1. Mo (110), bare, reaction Hf(MeCp)2Me2 → Hf(MeCp)Me2* + MeCp* (Hf(MeCp)2Me2 = dimethylbis(methylcyclopentadienyl)hafnium), surface cell area 1.12 nm²: r2SCAN+rVV10 (remark: this method missed its lab check on barriers; a higher saddle may lie on the way; crowded by its periodic images; the adsorbed molecule has a nearly broken bond; the saddle covers only part of the step; the saddle may be that of another motion) activation barrier from the adsorbed state 0.07 eV
2. clean (110) surface of NiAl, reaction MoOCl4 → MoCl4* + O*, 0.92 nm² supercell, gas pressure 10 Pa: transition-state theory on r2SCAN+rVV10 (remark: this method missed its lab check on sticking probabilities; a higher saddle may lie on the way) E_a(from adsorbed state, 250 °C) in the Arrhenius rate law 0.25 eV, log₁₀ of the Arrhenius prefactor for the surface reaction starting from the adsorbed state, in s⁻¹, at 250 °C 12.5, base-10 logarithm of the unimolecular rate constant from the adsorbed state in s⁻¹ at 250 °C 10.0, lg(k_rev/s⁻¹), T = 250 °C 6.5, log10 of the forward rate per site in s⁻¹ at 250 °C, ignoring the reverse reaction 4.2
3. Cu (111), bare, reaction HfCp(OMe)3 → Hf(C5H5)(OMe)2* + OMe* (HfCp(OMe)3 = (cyclopentadienyl)trimethoxohafnium) at a full inhibitor layer of acetic acid (bound by AcOH → C2H3O2* + ½ H2; 6.7 per nm²), less one molecule per cell,, surface cell area 1.48 nm²: rev-vdW-DF2//r2SCAN+rVV10 (remark: not checked against measurements; the inhibitors move aside, over an unknown barrier) TS energy relative to separated reactants 0.56 eV, activation barrier from the adsorbed state 1.19 eV, ΔE_TS, inhibited minus uninhibited surface, each at its best site 0.73 eV, reaction energy with the products still adsorbed, referenced to the separated reactants -0.53 eV
4. amorphous SiO2 with 4.1 OH/nm², reaction O-H* + HfCp(NMe2)3 → O-Hf(C5H5)(NMe2)2* + HNMe2 (HfCp(NMe2)3 = (cyclopentadienyl)tris(dimethylamido)hafnium) at a full inhibitor layer of (dimethylamino)dimethyl(octyl)silane (bound by SiMe2(nOct)(NMe2) + H* → SiC10H23* + C2H7N; 2.8 per nm²), 1.45 nm² supercell, gas pressure 10 Pa: transition-state theory on rev-vdW-DF2//r2SCAN+rVV10 (remark: not checked against measurements; from a constrained structure, not a true saddle; one patch of a glass that a learned potential made; the slab has a lower form; with estimated vibrations) base-10 logarithm of the unimolecular rate constant from the adsorbed state in s⁻¹ at 250 °C -39.3
5. W (110), bare, reaction Mo(cht)(CO)3 → Mo(cht)(CO)2* + CO* (Mo(cht)(CO)3 = tricarbonyl(cycloheptatriene)molybdenum) at a full inhibitor layer of ethanol (bound by EtOH → C2H5O* + ½ H2; 6.7 per nm²), surface cell area 1.48 nm²: optB88-vdW//r2SCAN+rVV10 (remark: not checked against measurements; a higher saddle may lie on the way; other bonds change too; the inhibitors move aside, over an unknown barrier; the top is only an upper limit; the top may be a constrained point on the way into the layer) TS energy relative to separated reactants 2.53 eV, ΔE_TS, inhibited minus uninhibited surface, each at its best site 7.35 eV
6. Ru (0001), bare, reaction Ru(acac)3 → Ru(acac)2* + acac* (Ru(acac)3 = tris(acetylacetonato)ruthenium) at a full inhibitor layer of aniline (bound by aniline → C6H6N* + ½ H2; 1.9 per nm²), 1.57 nm² supercell, gas pressure 10 Pa: transition-state theory on r2SCAN+rVV10 (remark: not checked against measurements; an unconfirmed saddle; with estimated vibrations) log₁₀ of the Arrhenius prefactor for the surface reaction starting from the adsorbed state, in s⁻¹, at 250 °C 8.6, base-10 logarithm of the unimolecular rate constant from the adsorbed state in s⁻¹ at 250 °C -1.5
7. Si(100)-(2×1), with one Cl on each dimer atom, reaction Mo(PhEt)2 → Mo(PhEt)* + PhEt (Mo(PhEt)2 = bis(ethylbenzene)molybdenum), 1.18 nm² cell, gas at 10 Pa: transition-state theory on rev-vdW-DF2//r2SCAN+rVV10 (remark: this method missed its lab check on sticking probabilities; a lower path may exist; an electron probably moves on adsorption; from a constrained structure, not a true saddle; its electronic state is in doubt; with estimated vibrations) E_a(from adsorbed state, 250 °C) in the Arrhenius rate law 2.25 eV, base-10 logarithm of the unimolecular rate constant from the adsorbed state in s⁻¹ at 250 °C -10.6
8. amorphous Si3N4 with F and NH surface densities of 4.3 and 4.3 nm⁻², respectively, reaction N-H* + Hf(MeCp)2Me(OMe) → N-Hf(MeCp)2Me* + MeOH (Hf(MeCp)2Me(OMe) = methoxo(methyl)bis(methylcyclopentadienyl)hafnium), surface cell area 1.16 nm²: r2SCAN+rVV10 (remark: one patch of a glass that a learned potential made; the slab has a lower form) d_TS(H–O) of the bond formed in the reaction 1.20 Å, d_TS(Hf–N) of the bond formed in the reaction 2.46 Å, N–H separation at the saddle point for the bond that breaks 1.28 Å, Hf–O separation at the saddle point for the bond that breaks 2.20 Å, lower limit of the transition-state imaginary frequency 893 1/cm, ZPE correction to the transition-state energy, relative to the separated reactants -0.03 eV